Calculated properties

SevenNet-0 (machine-learned potential) predicts that Rb2AuCuO4 (Amm2, no. 38) has a bulk elastic modulus of 30 GPa.
PBE+U predicts that K2CrAuF8 (Immm) has a volume per atom of 17.0 Å^3/atom.
PBEsol predicts that Na3Ag2 (P4/mmm, no. 123) (at 2 GPa) has a calculated bandgap of 0.00 eV.
PBE predicts that TiSiO4 (F-43m, no. 216) (remark: doubtful) has a direction-averaged hole mass mh (harmonic mean) of 1.662 m_e.